First-principles data

r²SCAN predicts that Ti$_2$NbMo in Cmcm has a bare plasma frequency ω$_{pl}$ of 5.25 eV, a v$_F$,rms of 3.92 ×10⁵ m/s, a ρ$_{0λ}$ product of 7.42 ×10⁻¹⁶ Ω m², a lowest plasma frequency ω$_p$ of 4.75 eV, an ω$_p$,max of 6.05 eV and a ρλ along the most favorable axis of 5.54 ×10⁻¹⁶ Ω m².
r²SCAN predicts that Ta$_4$ZnGeC$_2$ in P-6m2 has a bare plasma frequency ω$_{pl}$ of 3.08 eV, a v$_F$,rms of 3.61 ×10⁵ m/s, a ρ$_{0λ}$ product of 20.9 ×10⁻¹⁶ Ω m², a lowest plasma frequency ω$_p$ of 2.84 eV, an ω$_p$,max of 3.19 eV and a ρλ along the most favorable axis of 20.0 ×10⁻¹⁶ Ω m².
r²SCAN predicts that Mn$_2$Ga$_2$Si in P-3m1 has a bare plasma frequency ω$_{pl}$ of 4.44 eV, a v$_F$,rms of 5.15 ×10⁵ m/s, a ρ$_{0λ}$ product of 13.9 ×10⁻¹⁶ Ω m², a lowest plasma frequency ω$_p$ of 3.52 eV, an ω$_p$,max of 4.83 eV and a ρλ along the most favorable axis of 11.8 ×10⁻¹⁶ Ω m².
r²SCAN gives SmCo4B in P6/mmm a bare plasma frequency ω$_{pl}$ of 3.06 eV, a v$_F$,rms of 3.01 ×10⁵ m/s, a ρ$_{0λ}$ product of 18.4 ×10⁻¹⁶ Ω m², a lowest plasma frequency ω$_p$ of 2.68 eV, an ω$_p$,max of 3.72 eV and a ρλ along the most favorable axis of 16.5 ×10⁻¹⁶ Ω m².
r²SCAN predicts that Zr$_2$Cu$_2$In in P4/mbm has a bare plasma frequency ω$_{pl}$ of 2.49 eV, a v$_F$,rms of 2.67 ×10⁵ m/s, a ρ$_{0λ}$ product of 23.3 ×10⁻¹⁶ Ω m², a lowest plasma frequency ω$_p$ of 1.97 eV, an ω$_p$,max of 3.28 eV and a ρλ along the most favorable axis of 13.2 ×10⁻¹⁶ Ω m².
r²SCAN gives Cu$_4$BiP$_{10}$ in R3m a bare plasma frequency ω$_{pl}$ of 2.56 eV, a v$_F$,rms of 4.82 ×10⁵ m/s, a ρ$_{0λ}$ product of 37.3 ×10⁻¹⁶ Ω m², a lowest plasma frequency ω$_p$ of 2.00 eV, an ω$_p$,max of 2.80 eV and a ρλ along the most favorable axis of 30.5 ×10⁻¹⁶ Ω m².
r2SCAN+rVV10 gives BiSb$_{11}$ in Cm a bare plasma frequency ω$_{pl}$ of 1.81 eV, a v$_F$,rms of 7.32 ×10⁵ m/s, a ρ$_{0λ}$ product of 117 ×10⁻¹⁶ Ω m², a lowest plasma frequency ω$_p$ of 1.69 eV, an ω$_p$,max of 1.88 eV and a ρλ along the most favorable axis of 113 ×10⁻¹⁶ Ω m².
r²SCAN predicts that ordered Zr$_{0.5}$Ti$_{0.5}$Ir in P4/mmm has a bare plasma frequency ω$_{pl}$ of 4.93 eV, a v$_F$,rms of 4.83 ×10⁵ m/s, a ρ$_{0λ}$ product of 10.9 ×10⁻¹⁶ Ω m², a lowest plasma frequency ω$_p$ of 4.88 eV, an ω$_p$,max of 5.01 eV and a ρλ along the most favorable axis of 9.59 ×10⁻¹⁶ Ω m².
r²SCAN gives La$_3$GaAl$_3$ in C2/m a bare plasma frequency ω$_{pl}$ of 1.56 eV, a v$_F$,rms of 2.24 ×10⁵ m/s, a ρ$_{0λ}$ product of 49.6 ×10⁻¹⁶ Ω m², a lowest plasma frequency ω$_p$ of 1.41 eV, an ω$_p$,max of 1.75 eV and a ρλ along the most favorable axis of 41.9 ×10⁻¹⁶ Ω m².
r²SCAN predicts that Y3GaAl2 in P-3m1 has a bare plasma frequency ω$_{pl}$ of 3.83 eV, a v$_F$,rms of 6.25 ×10⁵ m/s, a ρ$_{0λ}$ product of 23.0 ×10⁻¹⁶ Ω m², a lowest plasma frequency ω$_p$ of 3.67 eV, an ω$_p$,max of 3.91 eV and a ρλ along the most favorable axis of 22.7 ×10⁻¹⁶ Ω m².
r²SCAN gives InGa$_2$Ge in R-3m a bare plasma frequency ω$_{pl}$ of 8.70 eV, a v$_F$,rms of 12.0 ×10⁵ m/s, a ρ$_{0λ}$ product of 8.19 ×10⁻¹⁶ Ω m², a lowest plasma frequency ω$_p$ of 8.27 eV, an ω$_p$,max of 8.90 eV and a ρλ along the most favorable axis of 7.84 ×10⁻¹⁶ Ω m².
r²SCAN gives Sc2IrPtAl4 in Amm2 a bare plasma frequency ω$_{pl}$ of 4.12 eV, a v$_F$,rms of 4.60 ×10⁵ m/s, a ρ$_{0λ}$ product of 14.4 ×10⁻¹⁶ Ω m², a lowest plasma frequency ω$_p$ of 3.56 eV, an ω$_p$,max of 4.70 eV and a ρλ along the most favorable axis of 11.9 ×10⁻¹⁶ Ω m².